Calculated properties

Task: estimate the vdW-DF-cx result for BaSrZr2O6 (I-42m) (remark: doubtful).
Answer: hole mass (harmonic mean over directions) 2.761 m_e

Task: estimate the r²SCAN result for In5B2N7 (R3m, No. 160).
Answer: hole mass (harmonic mean over directions) 0.195 m_e

Experiment gives SiC (6H, P63mc) a hole mass of 1 m_e (p-type, Hall measurements).
Task: estimate the GGA-PBEsol result for moissanite-6H (carborundum) (+2% biaxial strain in the (0001) plane, other dimensions held).
Answer: hole mass (harmonic mean over directions) 0.503 m_e and mean in-plane stress, positive in tension 11.12 GPa

Task: estimate the r²SCAN result for Sr2HfTiO6 (Pmm2) (-3% biaxial strain in the (001) plane) (remark: doubtful).
Answer: hole mass (harmonic mean over directions) 1.359 m_e

Task: estimate the GGA-PBEsol result for BaPbZr2O6 (Cmcm, No. 63).
Answer: hole mass (harmonic mean over directions) 0.754 m_e

Task: estimate the DFT-LDA result for InGa2AlSb4 (Pm, No. 6).
Answer: hole mass (harmonic mean over directions) 0.053 m_e, shear modulus (Hill average) 30.37 GPa, Young's modulus (Hill average) 76.64 GPa, Poisson's ratio (Hill average) 0.262 and Vickers hardness (empirical estimate) 4.586 GPa

Q: What does r²SCAN give for SrGe6N8 (Imm2, No. 44) (on the lattice of SrSi6N8)?
A: The hole mass (harmonic mean over directions) is 1.204 m_e.

Task: estimate the DFT-LDA result for Ga2TeSe (P3m1) (remark: doubtful: the gap is so narrow that the bands may be inverted).
Answer: hole mass (harmonic mean over directions) 0.096 m_e

Task: estimate the RPBE result for ScGaN2 (Cm, No. 8) (remark: doubtful).
Answer: hole mass (harmonic mean over directions) 0.789 m_e

Q: What does GGA-PBE give for ScBi2GaO6 (R3, No. 146) (remark: doubtful)?
A: The hole mass (harmonic mean over directions) is 1.743 m_e.

Q: What does r²SCAN give for GaB3N2P2 (Pmm2)?
A: The hole mass (harmonic mean over directions) is 0.429 m_e.

Q: What does r²SCAN give for Mg3Zn5S8 (Pm, No. 6) (-2% biaxial strain in the (100) plane)?
A: The hole mass (harmonic mean over directions) is 0.545 m_e, the energy relative to the unstrained cell is 6.440 meV/atom and the mean in-plane stress, positive in tension is -2.421 GPa.